Calculated properties

Formula  Symmetry  Case  Method  Remark  Result
(11-20)-oriented strontium orthoborate surface  R-3c  on: cation  r²SCAN  with the H2O split  H2O adsorption energy at a metal or metalloid cation site -1.45 eV; E_ads(CO) − E_ads(H2O) on a metal or metalloid ion 1.05 eV
scandium vanadium oxide (ScVO3)  Pnma  (121)-oriented surface  r²SCAN+U  with the H2O split  H2O adsorption energy at a metal or metalloid cation site -1.58 eV; E_ads(H2O) − E_ads(NH3) on a metal or metalloid ion -0.23 eV
praseodymium vanadium oxide (PrVO3)  P21/c  (010)-oriented surface, on: cation  r²SCAN+U  with the H2O split  H2O adsorption energy at a metal or metalloid cation site -1.94 eV
(10-10)-oriented 2H delafossite copper aluminum dioxide surface  -  -  r²SCAN  -  H2O adsorption energy at a metal or metalloid cation site -0.85 eV; NH3 adsorption energy at a metal or metalloid cation site -1.05 eV; E_ads(H2O) − E_ads(NH3) on a metal or metalloid ion 0.19 eV
titanium vanadium oxide (Ti2VO5)  C2/c  (10-1)-oriented surface  r²SCAN+U  with the H2O split  H2O adsorption energy at a metal or metalloid cation site -2.27 eV
(11-20)-oriented rhombohedral bismuth iron oxide surface  -  on: cation  r²SCAN+U  with the H2O split  H2O adsorption energy at a metal or metalloid cation site -1.59 eV; E_ads(CO) − E_ads(H2O) on a metal or metalloid ion 1.25 eV
BaV8O16  P-1  (011) surface  r²SCAN+U  with the H2O split  H2O adsorption energy at a metal or metalloid cation site -1.07 eV; E_ads(H2O) − E_ads(NH3) on a metal or metalloid ion 0.05 eV
(111)-oriented divanadium trioxide surface  Ibca  on: cation  r²SCAN+U  with the H2O split  H2O adsorption energy at a metal or metalloid cation site -1.19 eV; E_ads(CO) − E_ads(H2O) on a metal or metalloid ion 0.46 eV
α-CoV2O6  C2/m  (201) surface  r²SCAN+U  -  H2O adsorption energy at a metal or metalloid cation site -1.24 eV; NH3 adsorption energy at a metal or metalloid cation site -1.24 eV; E_ads(H2O) − E_ads(NH3) on a metal or metalloid ion 0.00 eV
hafnium vanadium oxide (HfV2O6)  C2/m  (001)-oriented surface, on: cation, u: V 3  r²SCAN+U with 3 eV on V  with the H2O split  H2O adsorption energy at a metal or metalloid cation site -0.82 eV; E_ads(H2O) − E_ads(NH3) on a metal or metalloid ion 0.16 eV
magnesium manganese tungsten oxide (Mg2MnWO6)  R3  (11-20)-oriented surface  r²SCAN  with the H2O split  H2O adsorption energy at a metal or metalloid cation site -2.34 eV; E_ads(CO) − E_ads(H2O) on a metal or metalloid ion 1.88 eV
(110)-oriented pyrochlore gadolinium titanate surface  -  -  r²SCAN  with the H2O split  H2O adsorption energy at a metal or metalloid cation site -1.26 eV; E_ads(H2O) − E_ads(NH3) on a metal or metalloid ion -0.23 eV
(10-4)-oriented Magnéli phase V9O17 surface  -  -  r²SCAN+U  with the H2O split  H2O adsorption energy at a metal or metalloid cation site -1.58 eV; E_ads(H2O) − E_ads(NH3) on a metal or metalloid ion 0.13 eV
Ba2Mn(AsO4)2  P21/c  (001) surface  r²SCAN+U  -  H2O adsorption energy at a metal or metalloid cation site -0.89 eV; NH3 adsorption energy at a metal or metalloid cation site -0.71 eV; E_ads(H2O) − E_ads(NH3) on a metal or metalloid ion -0.18 eV
Ba2Cr2Ti4O13  C2/m  (20-1) surface  r²SCAN+U  -  H2O adsorption energy at a metal or metalloid cation site -1.42 eV; NH3 adsorption energy at a metal or metalloid cation site -1.64 eV; E_ads(H2O) − E_ads(NH3) on a metal or metalloid ion 0.22 eV
(100)-oriented gadolinium orthovanadate surface  I41/amd  -  r²SCAN  -  H2O adsorption energy at a metal or metalloid cation site -0.83 eV; NH3 adsorption energy at a metal or metalloid cation site -0.94 eV; E_ads(H2O) − E_ads(NH3) on a metal or metalloid ion 0.10 eV
β-Sr2SiO4  P21/c  (10-1) surface  r²SCAN  with the H2O split  H2O adsorption energy at a metal or metalloid cation site -1.84 eV; E_ads(CO) − E_ads(H2O) on a metal or metalloid ion 1.56 eV
(211)-oriented pyrochlore Mn2Gd2O7 surface  -  -  r²SCAN  with the H2O split  H2O adsorption energy at a metal or metalloid cation site -3.03 eV
calcium vanadium oxide (CaV4O9)  P4/n  (001)-oriented surface  r²SCAN+U  -  H2O adsorption energy at a metal or metalloid cation site -0.87 eV; CO adsorption energy at a metal or metalloid cation site -0.33 eV; E_ads(CO) − E_ads(H2O) on a metal or metalloid ion 0.54 eV
barium scandium oxide (Ba2Sc2O5)  Ima2  (110)-oriented surface, on: cation  r²SCAN  with the H2O split  H2O adsorption energy at a metal or metalloid cation site -2.54 eV
titanium niobium oxide (TiNb3O6)  R-3  (10-11)-oriented surface  r²SCAN  with the H2O split  H2O adsorption energy at a metal or metalloid cation site -1.54 eV; E_ads(CO) − E_ads(H2O) on a metal or metalloid ion 0.89 eV
barium gallium oxide (Ba5Ga6O14)  Cmc21  (111)-oriented surface  r²SCAN  with the H2O split  H2O adsorption energy at a metal or metalloid cation site -1.66 eV; E_ads(CO) − E_ads(H2O) on a metal or metalloid ion 1.39 eV
hafnium zirconium tin oxide (HfZr2SnO8)  P2  (11-1)-oriented surface  r²SCAN  with the H2O split  H2O adsorption energy at a metal or metalloid cation site -2.01 eV; E_ads(H2O) − E_ads(NH3) on a metal or metalloid ion -0.07 eV
(011)-oriented CoTe2O5 surface  Pnma  -  r²SCAN+U  -  H2O adsorption energy at a metal or metalloid cation site -0.60 eV; NH3 adsorption energy at a metal or metalloid cation site -0.69 eV; E_ads(H2O) − E_ads(NH3) on a metal or metalloid ion 0.09 eV
cerium hafnium oxide (CeHfO4)  C2/c  (010)-oriented surface  r²SCAN  -  H2O adsorption energy at a metal or metalloid cation site -0.98 eV; NH3 adsorption energy at a metal or metalloid cation site -0.94 eV; E_ads(H2O) − E_ads(NH3) on a metal or metalloid ion -0.03 eV
carlfriesite (CaTe3O8)  -  (100)-oriented surface  r²SCAN  -  H2O adsorption energy at a metal or metalloid cation site -0.81 eV; NH3 adsorption energy at a metal or metalloid cation site -0.75 eV; E_ads(H2O) − E_ads(NH3) on a metal or metalloid ion -0.06 eV
(100)-oriented olivine-type cadmium orthogermanate surface  Pnma  -  r²SCAN  -  H2O adsorption energy at a metal or metalloid cation site -1.00 eV; NH3 adsorption energy at a metal or metalloid cation site -1.20 eV; E_ads(H2O) − E_ads(NH3) on a metal or metalloid ion 0.19 eV
CNGS (calcium niobium gallium silicate)  -  (10-10)-oriented surface  r²SCAN  with the H2O split  H2O adsorption energy at a metal or metalloid cation site -1.77 eV; E_ads(H2O) − E_ads(NH3) on a metal or metalloid ion -0.66 eV
Ga3VO6  Ia-3  (111) surface, on: cation  r²SCAN+U  -  H2O adsorption energy at a metal or metalloid cation site -1.08 eV; NH3 adsorption energy at a metal or metalloid cation site -1.27 eV; E_ads(H2O) − E_ads(NH3) on a metal or metalloid ion 0.19 eV
strontium vanadium oxide (SrV2O5)  Pmmn  (101)-oriented surface  r²SCAN+U  -  H2O adsorption energy at a metal or metalloid cation site -1.26 eV; NH3 adsorption energy at a metal or metalloid cation site -1.09 eV; E_ads(H2O) − E_ads(NH3) on a metal or metalloid ion -0.17 eV
(001)-oriented strontium gallium tantalate surface  I4/m  -  r²SCAN  with the H2O split  H2O adsorption energy at a metal or metalloid cation site -1.46 eV; E_ads(CO) − E_ads(H2O) on a metal or metalloid ion 0.89 eV
(0001)-oriented Ti3NiZnMgO9 surface  P3  -  r²SCAN+U  -  H2O adsorption energy at a metal or metalloid cation site -0.83 eV; CO adsorption energy at a metal or metalloid cation site -0.44 eV; E_ads(CO) − E_ads(H2O) on a metal or metalloid ion 0.39 eV